- CrAu4(110) slab [I4/m], d_slab = 13.9 Å: DFT (PBE) work function 4.91 eV
- L10 NiZn(110) slab, d_slab = 5.8 Å: DFT (PBE) work function 4.50 eV
- B2 NiMn(110) slab, d_slab = 10.3 Å: DFT (PBE) work function 4.58 eV
- rutile VO2(100) slab, d_slab = 9.1 Å: DFT (PBEsol) work function 5.75 eV [lab value: VO2 (P21/c): work function = 4.81 eV]
- HfCoNiSi2(100) slab [I-4m2], d_slab = 5.5 Å: DFT (PBE) work function 4.33 eV
- TiMoTe4, free-standing 2D crystal: optB86b-vdW (remark: doubtful) work function 5.12 eV
- Li2Mg(100) slab [Cmcm], d_slab = 9.8 Å: DFT (PBE) work function 3.50 eV
- WMoS2Te2 [Pm], free-standing 2D crystal, 1-layer: DFT-LDA work function 5.08 eV
- TaN, (11-20) film, about 7 Å thick, with W for the outermost Ta: DFT (PBEsol) work function 4.84 eV
- MoSeTe [R3m], free-standing 2D crystal, 4 layers thick: rVV10 (remark: doubtful) work function 5.49 eV
- orthorhombic NiGe(010) slab, d_slab = 6.9 Å: DFT (PBEsol) work function 4.69 eV
- hexagonal WSi2(0001) slab [P6_222], d_slab = 11.0 Å: DFT (PBEsol) work function 4.38 eV [lab value: WSi2 (I4/mmm): work function = 4.62 eV]
- alpha-Zr [P63/mmc], (10-10) surface, 8.3 Å film: DFT (PBE) work function 4.33 eV [lab value: Zr (hcp, P63/mmc): work function = 4.1 eV (298.15 K)]
- TaNbAsP(010) slab [Imm2], d_slab = 6.8 Å: DFT-LDA work function 4.94 eV
- KFe2As2 [I4/mmm], (101) surface, 3.6 Å film: DFT (PBEsol) work function 4.03 eV
- GaBi(001) slab [P4/nmm], d_slab = 14.1 Å: DFT-LDA work function 4.57 eV